DFT results

Formula  Space group  Functional  Result  experimental value
NaCaCeCl6  P-31c  r2SCAN+U shifted to the HSE06 gap  n(0) 1.60; electronic contribution to the dielectric constant 2.55; refractive index at 589 nm 1.61; Δn(λ → ∞) 0.028; birefringence Δn at 589 nm 0.029; Abbe number 60  -
MgCr2(PO4)2  P-1  r2SCAN+U shifted to the HSE06 gap  n(0) 1.69; electronic contribution to the dielectric constant 2.86; refractive index at 589 nm 1.71; Δn(λ → ∞) 0.035; birefringence Δn at 589 nm 0.037; Abbe number 54  -
Ra2CrTaO6  Fm-3m  r2SCAN+U shifted to the HSE06 gap  n(0) 2.15; electronic contribution to the dielectric constant 4.60; refractive index at 589 nm 2.20; Abbe number 32; direct absorption edge (α = 1 μm⁻¹) 4.51 eV; calculated excess of the optical onset over the energy gap 0.39 eV  -
matlockite (PbClF)  -  r2SCAN shifted to the HSE06 gap  n(0) 2.06; electronic contribution to the dielectric constant 4.24; refractive index at 589 nm 2.12; Δn(λ → ∞) 0.100; birefringence Δn at 589 nm 0.113; Abbe number 27  refractive index 2.15 (single crystal, at 420 nm)